Simulation summary

- VFe4AlSi2 [R-3m], -1.5% biaxial strain in the (10-10) plane: SevenNet-l3i5 (machine-learned potential) volume 11.0 Å³/atom
- In2SSeTe [Cm, No. 8]: DFT (LDA) (remark: doubtful: it includes the strain energy of another functional's geometry) formation energy -0.40 eV/atom
- ScAgZnSn [Pmmm, No. 47]: DFT-PBEsol bulk modulus 88 GPa
- Cs2RuO2Cl4 [I4/mmm, No. 139]: MACE-MPA-0 (machine-learned potential) formation energy -1.36 eV/atom
- La2Ni3Ga [P-6m2, No. 187]: DFT-PBEsol resistivity times mean free path, ρλ (along c) 29.56 10⁻¹⁶ Ω m²
- CaHgSe2 [R-3m, No. 166]: DFT-r2SCAN density 6.551 g/cm³, mean distance to the nearest neighbour 2.920 Å, lattice constant a 4.197 Å, lattice constant c 19.87 Å, mean distance from the Hg site to its 6 nearest neighbours 2.904 Å
- AlInGa2P3As [Cm, No. 8]: HISS calculated band gap 2.41 eV
- LaGaOSeS [P2_1/m, No. 11]: DFT-r2SCAN formation energy -2.09 eV/atom
- Mg2Ge2PBi3 [C2, No. 5]: DFT-HSE06 (remark: doubtful: the run may have ended in a false, metastable or unconverged electronic or spin state) calculated band gap 0.00 eV
- YPd5Sb [P4/mmm, No. 123]: v2-sregTM density of states within about 0.2 eV of the Fermi level 0.235 states/eV per atom
- Pb3ZnSTe2Se [Pm, No. 6]: PET-OMAD-S (machine-learned potential) transverse speed of sound in a polycrystal 1.324 km/s, elastic Debye temperature 142.2 K
- Rb2CdF4 [I4/mmm], +1.6% biaxial strain in the (001) plane, other dimensions held: DFT-r2SCAN mean distance to the nearest neighbour 2.369 Å, shortest distance from Cd to its first shell of neighbours 2.201 Å, longest distance from Cd to its first shell of neighbours 2.240 Å